Calculated properties

amorphous phase of In-Ga-Zn-O with 10:1:1 cation stoichiometry, In atom (bonded to 5 O at 2.05 to 2.33 Å), sample 2, generated by quenching, no defect introduced by r2SCAN with semicore states (remark: such values missed their lab check, which had only other elements; a learned potential made the glass) -> quadrupole coupling C_Q of ¹¹⁵In -179 MHz
amorphous In2O3, In atom (bonded to 6 O; 3.54 Å from the defect) at interstitial H (charge +1; as a hydroxyl; nearest metals In at 2.6 Å, In at 2.6 Å, In at 2.6 Å, In at 3.1 Å and In at 3.5 Å) by HSE06 on r2SCAN geometries (remark: such values missed their lab check, which had only other elements; a learned potential made the glass) -> quadrupole coupling C_Q of ¹¹⁵In 141 MHz
In-Zn-O in the amorphous phase (In:Zn at. ratio 1:1), In atom (bonded to 6 O; 3.93 Å from the defect) at an O vacancy holding one H (charge +1; as H on metal; the missing O was bonded to 3 In and 1 Zn; nearest metals Zn at 2.0 Å, In at 2.2 Å, In at 2.2 Å, In at 2.7 Å and Zn at 3.3 Å) by r2SCAN (remark: such values missed their lab check, which had only other elements; a learned potential made the glass) -> quadrupole coupling C_Q of ¹¹⁵In -174 MHz, field-gradient asymmetry η 0.20
In-Ga-O in the amorphous phase (In:Ga at. ratio 3:1), In atom (bonded to 5 O at 2.08 to 2.22 Å), sample 2, generated by quenching, no defect introduced by r2SCAN with semicore states (remark: such values missed their lab check, which had only other elements; a learned potential made the glass) -> quadrupole coupling C_Q of ¹¹⁵In 169 MHz
amorphous InGaZnO4, In atom (bonded to 6 O; 2.54 Å from the defect) at interstitial H (charge +1; as a hydroxyl; nearest metals Zn at 2.3 Å, Zn at 2.4 Å, Zn at 2.5 Å, In at 2.5 Å and In at 2.7 Å) by HSE06 on r2SCAN geometries (remark: such values missed their lab check, which had only other elements; a learned potential made the glass) -> quadrupole coupling C_Q of ¹¹⁵In 156 MHz
amorphous phase of In-Ga-Zn-O with 4:2:3 cation stoichiometry, In atom (bonded to 6 O; 2.77 Å from the defect) (the lower in coupling of 2 such) at interstitial H (charge -1; as a hydroxyl; nearest metals Zn at 2.4 Å, Zn at 2.6 Å, Ga at 2.7 Å, In at 2.8 Å and In at 2.8 Å) by r2SCAN (remark: such values missed their lab check, which had only other elements; a learned potential made the glass; metals trap two of the electrons, and in HSE06 such forms are almost never as stable as charge +1) -> quadrupole coupling C_Q of ¹¹⁵In -174 MHz, field-gradient asymmetry η 0.21
amorphous In-Ga-Zn oxide (In:Ga:Zn = 3:1:2), In atom (bonded to 4 O and 1 H; to 5 O without the defect; 2.02 Å from the defect) at an O vacancy holding one H (charge +1; as H on metal; the missing O was bonded to 3 In and 1 Zn; nearest metals Zn at 1.8 Å, In at 2.1 Å, In at 2.5 Å, In at 2.6 Å and Zn at 3.6 Å) by r2SCAN (remark: such values missed their lab check, which had only other elements; a learned potential made the glass) -> quadrupole coupling C_Q of ¹¹⁵In 141 MHz, field-gradient asymmetry η 0.68
amorphous In-Ga-Zn oxide (In:Ga:Zn = 2:1:3), In atom (bonded to 6 O; 3.30 Å from the defect) at an O vacancy holding two H (charge 0; as two H on metals; the missing O was bonded to 1 In and 2 Zn; nearest metals Zn at 2.2 Å, In at 2.2 Å, Zn at 2.4 Å, In at 2.9 Å and Zn at 3.2 Å) by HSE06 on r2SCAN geometries (remark: such values missed their lab check, which had only other elements; a learned potential made the glass) -> quadrupole coupling C_Q of ¹¹⁵In -157 MHz
amorphous phase of In-Ga-Zn-O with 2:2:1 cation stoichiometry, In atom (with a share of the trapped electrons; neighbours O at 2.17, 2.18, 2.20 and 2.25 Å; nearest metal Ga at 2.64 Å; 2.79 Å from the defect) at interstitial H (charge -1; as a hydroxyl; nearest metals Ga at 2.7 Å, In at 2.7 Å, In at 2.8 Å, In at 2.9 Å and In at 3.1 Å) by r2SCAN (remark: such values missed their lab check, which had only other elements; a learned potential made the glass; metals trap two of the electrons, and in HSE06 such forms are almost never as stable as charge +1) -> quadrupole coupling C_Q of ¹¹⁵In -283 MHz, field-gradient asymmetry η 0.86
In-Zn-O in the amorphous phase (In:Zn at. ratio 2:1), In atom (bonded to 6 O at 2.10 to 2.62 Å), sample 1, generated by quenching, no defect introduced by LAK on r2SCAN geometries (remark: such values missed their lab check, which had only other elements; a learned potential made the glass; the sign means little, as η is near 1) -> quadrupole coupling C_Q of ¹¹⁵In 200 MHz
amorphous phase of In-Ga-Zn-O with 2:1:1 cation stoichiometry, In atom (bonded to 6 O; 3.58 Å from the defect) at an O vacancy (charge +2; the missing O was bonded to 1 In and 2 Ga; nearest metals In at 2.1 Å, Ga at 2.6 Å, Ga at 2.7 Å, Zn at 3.2 Å and In at 3.3 Å) by LAK on r2SCAN geometries (remark: such values missed their lab check, which had only other elements; a learned potential made the glass) -> quadrupole coupling C_Q of ¹¹⁵In 122 MHz
amorphous phase of In-Ga-Zn-O with 1:1:2 cation stoichiometry, In atom (with a share of the trapped electrons; neighbours O at 2.10, 2.10, 2.19 and 2.21 Å; nearest metal In at 2.78 Å; 2.6 Å from the defect) at an O vacancy holding one H (charge -1; as H on metal; the missing O was bonded to 3 In and 1 Zn; nearest metals Zn at 1.9 Å, In at 2.2 Å, In at 2.6 Å, In at 3.1 Å and Zn at 3.7 Å) by HSE06 on r2SCAN geometries (remark: such values missed their lab check, which had only other elements; a learned potential made the glass; metals trap two of the electrons, and in HSE06 such forms are almost never as stable as charge +1; includes a lasting rearrangement of the glass) -> quadrupole coupling C_Q of ¹¹⁵In 217 MHz, field-gradient asymmetry η 0.25